Computed values

- La-doped monoclinic Hf0.5Zr0.5O2 (P21/c) with La on 18.8% of cation sites and charge-compensating vacancies on 4.69% of O sites, no applied stress, one SQS realization with cell contents Hf13Zr13La6O61: DFT-LDA (remark: the monoclinic phase is strongly distorted) εr^S (static, mean) 20.0, lowest principal static κ at fixed strain 17.6, intermediate principal static dielectric constant (strain-clamped) 20.0, highest principal component of the static clamped-strain permittivity 22.5
- Be-doped monoclinic HfO2 (P21/c) with Be on 3.12% of cation sites and charge-compensating vacancies on 1.56% of O sites, εxx = εyy = -2% referred to the polar phase's (001) plane, this phase's own lowest-energy orientation, one SQS realization, Hf31BeO63: r2SCAN meta-GGA (remark: not checked against measurements) εr^S (static, mean) 16.6, out-of-plane static dielectric constant (constant strain, long axis parallel to the film normal, twofold axis perpendicular to it) 14.5, direction-averaged optical permittivity 4.51, lowest principal static κ at fixed strain 14.0, intermediate principal static dielectric constant (strain-clamped) 17.8, highest principal component of the static clamped-strain permittivity 18.1
- calcium-doped Hf0.5Zr0.5O2 in the polar Pca2_1 phase, Ca on 3.12% of cation sites with compensating V_O on 1.56% of O sites, no applied stress, one SQS realization with cell contents Zr16Hf15CaO63: DFT-LDA εr^S (static, mean) 23.0, εaa(0) at fixed strain, a being the long axis 20.1, κ along b (static, fixed strain) 24.5, static dielectric constant along the polar c axis at fixed strain 24.3
- m-phase HfO2 (P21/c) with a cerium content of 6.25% of all cations, εxx = εyy = +1% referred to the polar phase's (001) plane, this phase's own lowest-energy orientation, one SQS realization, Hf30Ce2O64: r²SCAN+rVV10 (remark: not checked against measurements) εr^S (static, mean) 18.8, out-of-plane static dielectric constant (constant strain, long axis parallel to the film normal, twofold axis perpendicular to it) 15.8, direction-averaged optical permittivity 4.74, lowest principal static κ at fixed strain 15.5, intermediate principal static dielectric constant (strain-clamped) 20.1, highest principal component of the static clamped-strain permittivity 20.9
- gallium-doped ZrO2 in the polar Pca2_1 phase, Ga on 6.25% of cation sites with compensating V_O on 1.56% of O sites, (111) film, biaxial strain ε = +2%, one quasi-random cation arrangement in a Zr30Ga2O63 cell: DFT-LDA (remark: not checked against measurements) εr^S (static, mean) 30.7, through-thickness static dielectric constant at fixed strain 34.1, direction-averaged optical permittivity 5.41, εaa(0) at fixed strain, a being the long axis 21.7, κ along b (static, fixed strain) 30.8, static dielectric constant along the polar c axis at fixed strain 39.7
- Yb-doped monoclinic ZrO2 (P21/c) with Yb on 12.5% of cation sites and charge-compensating vacancies on 3.12% of O sites, no applied stress, one SQS realization with cell contents Zr28Yb4O62: r2SCAN meta-GGA εr^S (static, mean) 19.2, lowest principal static κ at fixed strain 16.3, intermediate principal static dielectric constant (strain-clamped) 20.3, highest principal component of the static clamped-strain permittivity 20.9
- monoclinic (P21/c) Hf0.5Zr0.5O2, clamped to the polar phase's (001) plane at +3% biaxial strain, in its own lowest orientation, one quasi-random Hf16Zr16O64 cell: r²SCAN+rVV10 (remark: not checked against measurements) εr^S (static, mean) 18.8, static relative permittivity perpendicular to the film, strain fixed, long and twofold axes in-plane 20.9, direction-averaged optical permittivity 4.71, lowest principal static κ at fixed strain 15.9, intermediate principal static dielectric constant (strain-clamped) 19.6, highest principal component of the static clamped-strain permittivity 21.0
- Sm-doped monoclinic ZrO2 (P21/c) with Sm on 18.8% of cation sites and charge-compensating vacancies on 4.69% of O sites, no applied stress, one SQS realization with cell contents Zr26Sm6O61: r2SCAN meta-GGA εr^S (static, mean) 20.0, lowest principal static κ at fixed strain 17.5, intermediate principal static dielectric constant (strain-clamped) 20.7, highest principal component of the static clamped-strain permittivity 21.8
- m-phase HfO2 (P21/c) with a tin content of 18.8% of all cations, no applied stress, one SQS realization with cell contents Hf26Sn6O64: DFT-LDA εr^S (static, mean) 17.4, lowest principal static κ at fixed strain 14.3, intermediate principal static dielectric constant (strain-clamped) 17.9, highest principal component of the static clamped-strain permittivity 20.0
- t-phase HfO2 (space group P42/nmc), εxx = εyy = -1% referred to the polar phase's (001) plane, this phase's own lowest-energy orientation: DFT-LDA (remark: the same calculation in r2SCAN+rVV10 missed its lab check) εr^S (static, mean) 50.4, static permittivity normal to the film at fixed strain, with its fourfold axis in the film's plane 71.7, lowest principal static κ at fixed strain 17.9, intermediate principal static dielectric constant (strain-clamped) 61.6, highest principal component of the static clamped-strain permittivity 71.7
- gadolinium-doped Hf0.5Zr0.5O2 in the polar Pca2_1 phase, Gd on 6.25% of cation sites with compensating V_O on 1.56% of O sites, (111) film, biaxial strain ε = +3%, one quasi-random cation arrangement in a Hf15Zr15Gd2O63 cell: r2SCAN meta-GGA (remark: not checked against measurements; the polar phase is strongly distorted) εr^S (static, mean) 32.4, through-thickness static dielectric constant at fixed strain 31.4, direction-averaged optical permittivity 4.77, εaa(0) at fixed strain, a being the long axis 21.9, κ along b (static, fixed strain) 33.3, static dielectric constant along the polar c axis at fixed strain 42.1
- t-ZrO2:Al (P42/nmc) with 6.25% Al on the cation sublattice and 1.56% charge-compensating V_O on the O sublattice, εxx = εyy = -2% referred to the polar phase's (111) plane, this phase's own lowest-energy orientation, one SQS realization, Zr30Al2O63: r2SCAN meta-GGA (remark: the same calculation in r2SCAN+rVV10 missed its lab check; the tetragonal cell is distorted, and is tetragonal only on average) εr^S (static, mean) 33.6, static permittivity normal to the film at fixed strain, with its fourfold axis at about 55° to the film's normal 35.3, lowest principal static κ at fixed strain 19.1, intermediate principal static dielectric constant (strain-clamped) 39.3, highest principal component of the static clamped-strain permittivity 42.3
- SrSnO3 with the perovskite structure, pseudomorphic (001) layer, in-plane strain εxx = εyy = -2%, P21/m, pseudocubic axes b ≥ a, one domain, constant-strain conditions at 0 K: r²SCAN+rVV10 with PBEsol's Born charges and ε∞ (remark: not checked against measurements) mean static relative permittivity 15.7, static k value in the film thickness direction 17.6, a-axis static dielectric constant 14.6, static permittivity in the b direction 14.8, static relative permittivity along the c axis 17.6
- Si-doped tetragonal ZrO2 (P42/nmc) with 9.38% of the cation sites substituted, no applied stress, one SQS realization with cell contents Zr29Si3O64: HSE06 hybrid DFT (remark: the same calculation in r2SCAN+rVV10 missed its lab check; the tetragonal cell is distorted, and is tetragonal only on average; the cell is held, and may deform if free) εr^S (static, mean) 34.7, lowest principal static κ at fixed strain 19.1, intermediate principal static dielectric constant (strain-clamped) 37.2, highest principal component of the static clamped-strain permittivity 47.8
- t-ZrO2:Er (P42/nmc) with 6.25% Er on the cation sublattice and 1.56% charge-compensating V_O on the O sublattice, εxx = εyy = -2% referred to the polar phase's (111) plane, this phase's own lowest-energy orientation, one SQS realization, Zr30Er2O63: r²SCAN+rVV10 (remark: this method missed its lab check) εr^S (static, mean) 36.1, static permittivity normal to the film at fixed strain, with its fourfold axis at about 55° to the film's normal 43.3, lowest principal static κ at fixed strain 20.3, intermediate principal static dielectric constant (strain-clamped) 35.4, highest principal component of the static clamped-strain permittivity 52.5
- barium-doped HfO2 in the polar Pca2_1 phase, Ba on 3.12% of cation sites with compensating V_O on 1.56% of O sites, (111) film, biaxial strain ε = -2%, one quasi-random cation arrangement in a Hf31BaO63 cell: DFT (PBEsol) (remark: not checked against measurements) εr^S (static, mean) 21.6, through-thickness static dielectric constant at fixed strain 23.2, direction-averaged optical permittivity 5.14, εaa(0) at fixed strain, a being the long axis 19.4, κ along b (static, fixed strain) 22.5, static dielectric constant along the polar c axis at fixed strain 22.8
- t-Hf0.5Zr0.5O2:Ba (P42/nmc) with 3.12% Ba on the cation sublattice and 1.56% charge-compensating V_O on the O sublattice, no applied stress, one SQS realization with cell contents Zr16Hf15BaO63: DFT (PBEsol) (remark: the same calculation in r2SCAN+rVV10 missed its lab check; the tetragonal cell is distorted, and is tetragonal only on average) εr^S (static, mean) 33.4, lowest principal static κ at fixed strain 26.9, intermediate principal static dielectric constant (strain-clamped) 32.9, highest principal component of the static clamped-strain permittivity 40.3
- RbTaO3 with the perovskite structure, stress-free, space group Pm-3m, pseudocubic axes a ≤ b ≤ c, single domain at 0 K and fixed strain: DFT-LDA (remark: the same calculation in r2SCAN+rVV10 missed its lab check; a very soft mode makes the permittivity uncertain along one axis; functionals disagree over twofold along one direction; functionals disagree on whether it's polar; the soft mode is very sensitive to the pseudopotentials) mean static relative permittivity 1070, a-axis static dielectric constant 930, static permittivity in the b direction 1140, static relative permittivity along the c axis 1140
- Zr-alloyed anatase TiO2 with 2 Zr on the Ti sublattice per 8 formula units, single quasi-random structure, sp. gr. P-1, a ≤ b (ideal anatase axes), single domain at 0 K, cell fixed at its stress-free shape and volume: DFT-LDA (remark: the same calculation in r2SCAN+rVV10 missed its lab check) mean static relative permittivity 49.6, a-axis static dielectric constant 80.2, static permittivity in the b direction 45.5, static relative permittivity along the c axis 23.0
- m-phase HfO2 (P21/c) with a titanium content of 6.25% of all cations, εxx = εyy = -2% referred to the polar phase's (001) plane, this phase's own lowest-energy orientation, one SQS realization, Hf30Ti2O64: r2SCAN meta-GGA (remark: not checked against measurements) εr^S (static, mean) 18.0, out-of-plane static dielectric constant (constant strain, long axis parallel to the film normal, twofold axis perpendicular to it) 15.3, direction-averaged optical permittivity 4.71, lowest principal static κ at fixed strain 14.7, intermediate principal static dielectric constant (strain-clamped) 19.3, highest principal component of the static clamped-strain permittivity 20.1
- t-Hf0.5Zr0.5O2:Be (P42/nmc) with 6.25% Be on the cation sublattice and 3.12% charge-compensating V_O on the O sublattice, no applied stress, one SQS realization with cell contents Hf15Zr15Be2O62: DFT (PBEsol) (remark: the same calculation in r2SCAN+rVV10 missed its lab check; functionals disagree widely) εr^S (static, mean) 39.3, lowest principal static κ at fixed strain 20.9, intermediate principal static dielectric constant (strain-clamped) 46.7, highest principal component of the static clamped-strain permittivity 50.4
- monoclinic (P21/c) HfO2 with Y on 6.25% of the cation sites and compensating vacancies on 1.56% of the O sites, clamped to the polar phase's (001) plane at -2% biaxial strain, in its own lowest orientation, one quasi-random Hf30Y2O63 cell: DFT (PBEsol) (remark: not checked against measurements) εr^S (static, mean) 17.2, out-of-plane static dielectric constant (constant strain, long axis parallel to the film normal, twofold axis perpendicular to it) 15.0, direction-averaged optical permittivity 4.93, lowest principal static κ at fixed strain 14.6, intermediate principal static dielectric constant (strain-clamped) 18.1, highest principal component of the static clamped-strain permittivity 19.0
- gallium-doped Hf0.5Zr0.5O2 in the polar Pca2_1 phase, Ga on 12.5% of cation sites with compensating V_O on 3.12% of O sites, (111) film, biaxial strain ε = +2%, one quasi-random cation arrangement in a Hf14Zr14Ga4O62 cell: DFT (PBEsol) (remark: not checked against measurements; the polar phase is strongly distorted) εr^S (static, mean) 31.0, through-thickness static dielectric constant at fixed strain 30.8, direction-averaged optical permittivity 5.13, εaa(0) at fixed strain, a being the long axis 21.7, κ along b (static, fixed strain) 31.6, static dielectric constant along the polar c axis at fixed strain 39.7
- TiO2 in the rutile structure with Al on 1 of the Ti sites and F on 1 of the O sites in 8 formula units, (110)-oriented film constrained to the IrO2 lattice, most stable arrangement tested, Cm phase, ideal rutile frame with a ≤ b, single-domain state at fixed strain and 0 K: DFT (PBEsol) (remark: the same calculation in r2SCAN+rVV10 missed its lab check; the cell is polar, so this may be a frozen ferroelectric's response; undoped rutile TiO2 comes out much too soft) mean static relative permittivity 64.6, static k value in the film thickness direction 92.7, a-axis static dielectric constant 74.8, static permittivity in the b direction 74.8, static relative permittivity along the c axis 44.3
- anatase TiO2 with 1 Ba for Ti and 2 interstitial H in 8 formula units, lowest arrangement found, stress-free, space group Cm, the ideal anatase cell's axes a ≤ b, single domain at 0 K and fixed strain: r²SCAN+rVV10 with PBEsol's Born charges and ε∞ (remark: this method missed its lab check) mean static relative permittivity 37.1, a-axis static dielectric constant 47.3, static permittivity in the b direction 39.6, static relative permittivity along the c axis 24.3
- Al,Ga-codoped m-ZrO2 (P21/c), 3.12% Al and 3.12% Ga per cation site, compensating V_O on 1.56% of O sites, no applied stress, one SQS realization with cell contents Zr30AlGaO63: DFT (PBEsol) εr^S (static, mean) 20.1, lowest principal static κ at fixed strain 16.9, intermediate principal static dielectric constant (strain-clamped) 20.9, highest principal component of the static clamped-strain permittivity 22.7
- rutile (001) TiO2/SnO2 SL, 7 and 1 cation planes in turn, stress-free, space group Pmna, the ideal rutile cell's axes a ≤ b, single domain at 0 K and fixed strain: DFT (PBEsol) (remark: the same calculation in r2SCAN+rVV10 missed its lab check; undoped rutile TiO2 comes out much too soft) mean static relative permittivity 222, static εr normal to the layers 264, a-axis static dielectric constant 200, static permittivity in the b direction 200, static relative permittivity along the c axis 264
- polar orthorhombic (Pca21) HfO2 with Ti on 12.5% of the cation sites, no applied stress, one SQS realization with cell contents Hf28Ti4O64: DFT-LDA εr^S (static, mean) 24.5, εaa(0) at fixed strain, a being the long axis 22.0, κ along b (static, fixed strain) 27.4, static dielectric constant along the polar c axis at fixed strain 24.0
- cation–anion codoped Pca2₁ ZrO2 (Gd on 6.25% of cation sites, F on 3.12% of anion sites), no applied stress, one SQS realization with cell contents Zr30Gd2O62F2: HSE06 hybrid DFT εr^S (static, mean) 24.6, εaa(0) at fixed strain, a being the long axis 20.5, κ along b (static, fixed strain) 26.3, static dielectric constant along the polar c axis at fixed strain 26.9
- rutile (110) TiO2/SnO2 SL, 1 and 3 cation planes in turn, stress-free, space group Pm, the ideal rutile cell's axes a ≤ b, single domain at 0 K and fixed strain: DFT-LDA (remark: the same calculation in r2SCAN+rVV10 missed its lab check; undoped rutile TiO2 comes out much too soft) mean static relative permittivity 28.6, static εr normal to the layers 16.4, a-axis static dielectric constant 17.2, static permittivity in the b direction 17.2, static relative permittivity along the c axis 51.5
- calcium-doped Hf0.5Zr0.5O2 in the polar Pca2_1 phase, Ca on 3.12% of cation sites with compensating V_O on 1.56% of O sites, (111) film, biaxial strain ε = +3%, one quasi-random cation arrangement in a Zr16Hf15CaO63 cell: DFT (PBEsol) (remark: not checked against measurements) εr^S (static, mean) 30.1, through-thickness static dielectric constant at fixed strain 28.9, direction-averaged optical permittivity 5.24, εaa(0) at fixed strain, a being the long axis 23.5, κ along b (static, fixed strain) 32.5, static dielectric constant along the polar c axis at fixed strain 34.4
- (001)-oriented rock-salt SrO/BaO superlattice, 2 and 2 cation planes in turn, stress-free, space group P4/nmm, pseudocubic axes a ≤ b, single domain at 0 K and fixed strain: r²SCAN+rVV10 with PBEsol's Born charges and ε∞ (remark: not checked against measurements) mean static relative permittivity 29.5, static εr normal to the layers 27.7, a-axis static dielectric constant 30.3, static permittivity in the b direction 30.3, static relative permittivity along the c axis 27.7